formula; symmetry; system; functional; remark; highest Γ-point phonon frequency [1/cm]
W2Mo2S7Se; P3m1; -1.5% biaxial strain in the (0001) plane; rVV10; without LO-TO splitting; 449